Calculated properties

| compound | system | functional | remark | hafnium 4f7/2 ionisation energy referred to the adsorbate-free surface's vacuum level after calibration against a single measured line [eV] |
|---|---|---|---|---|
| clean m-HfO2(001) | surface Hf atom (bonded to 4 O, and to Cl of the adsorbate; 0.5 Å below the adsorbate-free surface's top heavy atom) beside reacted MoO2Cl2 (split into ClMoO2 (on Hf and O) and Cl (on Hf)), coverage 0.95 per nm² | r2SCAN ΔSCF on r2SCAN+rVV10 geometries | its lab check passed, but had no case like this; the surface is metastable, as it has a lower form; its calibration, in a metal, may not carry over; other products may be lower; less sure for a transition metal in a compound | 22.28 |